Calculated properties

r2SCAN gives iodic anhydride (#14) a mean electron effective mass of 0.93 electron masses.

r2SCAN gives LiCrHfSe4 (#10) a quadrupole coupling size (Cr) of 4.18 MHz, a highest NQR line (Cr) of 2.29 MHz, a field gradient Vzz (Hf) of -4.83 ×10²¹ V/m², a field gradient's asymmetry (Hf) of 0.59, a quadrupole coupling size (Hf) of 394 MHz and a highest NQR line (Hf) of 81.3 MHz.

r2SCAN+rVV10 gives RaPo (#225) a mean Bader basin volume (Ra) of 35.7 Å³ and a mean Bader basin volume (Po) of 63.5 Å³.

r2SCAN predicts that ThNbC2 (#62) has an absorption of a small sphere in water (400 to 700 nm) of 13 μm²/μm³ and an absorption of a small sphere in water (700 to 1350 nm) of 6.6 μm²/μm³.

r2SCAN+rVV10 predicts that NdTbCl3 (#12) has an electron mass (along b) of 1.0 m_e, an electron mass (at 8° from c) of 1.7 m_e and an electron mass (at 8° from the normal to the bc plane) of 9.3 m_e.

HSE06 gives SrAg3F12 (#167) a theoretical gap of one spin of 3.90 eV.

r2SCAN+rVV10 shifted to the HSE06 gap gives HoBr2Cl (C2/m) (remark: 4f levels left out) an onset of direct absorption at 1 per μm of 5.39 eV, a theoretical onset above band gap of 0.31 eV, an onset of direct absorption at 10 per μm of 5.63 eV, a direct absorption at 589 nm of 0.00 per μm and an efficiency of an ideal solar cell 0.5 μm thick by direct absorption of 0.0 %.

r2SCAN predicts that Pd2PtSb (#216) has a formation energy of -0.30 eV per atom.

r2SCAN+U+rVV10 predicts that Ag3MnBr7 (#8) has a net magnetic moment of 0.30 μB per atom.

r2SCAN+rVV10 gives Ba6RhN2Br3 (C2/m) an electron mass (at 5° from [101]) of 0.85 m_e, an electron mass (at 12° from [10−1]) of 2.7 m_e and an electron mass (along b) of 7.3 m_e.

r2SCAN+rVV10 gives La3AlVSe7 (#173) an electron density of states mass of 6.7 m_e, an effective density of conduction states at 300 K of 4.3e+20 per cm³, a distance to the next conduction band of its spin of 0.00 eV, a hole mass of 3.0 m_e, a hole density of states mass of 4.5 m_e and an effective density of valence states at 300 K of 2.4e+20 per cm³.

r2SCAN predicts that Ca4AgGa (#15) has a formation energy of -0.27 eV per atom.

r2SCAN shifted to the HSE06 gap gives Cd2Ta2O7 (Fd-3m) a refractive index at long wavelengths of 2.16, an electronic permittivity of 4.67, a refractive index at 589 nm of 2.23, a Abbe number of 25, an onset of direct absorption at 1 per μm of 4.16 eV and a theoretical onset above band gap of 0.52 eV.

r2SCAN+rVV10 predicts that Ta2CSe2 (#164) has an electrons per atom (filled shells, Ta 5d) of 3.8, an electrons per atom (filled shells, C 2p) of 3.4, a band centre from the Fermi level (filled shells, C 2p) of -5.07 eV, an electrons per atom (filled shells, Se 4p) of 4.3 and a band centre from the Fermi level (filled shells, Se 4p) of -3.51 eV.

r2SCAN+U predicts that FeAs2O7 (C2) has a states at the Fermi level per eV per atom of its element (Fe 3d) of 0.29, a states at the Fermi level per eV per atom of its element (As 4s) of 0.004, a states at the Fermi level per eV per atom of its element (As 4p) of 0.012 and a states at the Fermi level per eV per atom of its element (O 2p) of 0.19.

r2SCAN+rVV10 predicts that C10H7N3S2 (#11) has an electron mass (along a) of 1.4 m_e, an electron mass (along b) of 6.7 m_e and an electron mass (normal to the ab plane) of 15 m_e.

r2SCAN gives Ti5Sn3Si (#193) (remark: metallic, and in good metals electrons carry most of the heat) a bulk over shear modulus of 1.45, a longitudinal sound speed of 6.01 km/s, a transverse sound speed of 3.60 km/s, a mean sound speed of 3.99 km/s, a Debye temperature of 454 K and a minimum lattice thermal conductivity of 1.1 W/(m K).

r2SCAN predicts that Ta2Rh2Pt (#12) has a states at Fermi level with spin-orbit coupling of 0.63 per eV per atom and a cohesive energy with spin-orbit coupling of 6.71 eV/atom.

r2SCAN+rVV10 predicts that K2LiSrBr5 (#36) has a hole mass (along c) of 2.1 m_e, a hole mass (along a) of 3.1 m_e and a hole mass (along b) of 25 m_e.

r2SCAN predicts that Mg8IrAg2 (C2/m) has an electrons per atom (filled shells, Ir 5d) of 8.8, a band centre from the Fermi level (filled shells, Ir 5d) of -2.28 eV, an electrons per atom (filled shells, Ag 4d) of 9.9 and a band centre from the Fermi level (filled shells, Ag 4d) of -5.47 eV.

r2SCAN gives Ba3Sc2O5S (P4/mmm) a quadrupole coupling size (S) of 5.88 MHz and a highest NQR line (S) of 2.94 MHz.

r2SCAN predicts that NiRu2Rh2 (#15) has a field gradient Vzz (Ni) of -1.16 ×10²¹ V/m², a field gradient's asymmetry (Ni) of 0.67, a quadrupole coupling size (Ni) of 4.53 MHz, a highest NQR line (Ni) of 2.43 MHz, a field gradient Vzz (Ru) of -1.89 ×10²¹ V/m² and a field gradient's asymmetry (Ru) of 0.63.

r2SCAN gives CsDyMo2O8 (P2/c) a quadrupole coupling size (Mo) of 4.30 MHz and a highest NQR line (Mo) of 1.25 MHz.

r2SCAN+rVV10 gives the 119Sn Mössbauer spectrum of Sn2SbTe (I41/amd) an isomer shift against CaSnO3 or SnO2 (Sn) of 2.91 mm/s, a quadrupole splitting (Sn) of 0.73 mm/s, a field gradient Vzz (Sn) of -8.03 ×10²¹ V/m² and a field gradient's asymmetry (Sn) of 0.77.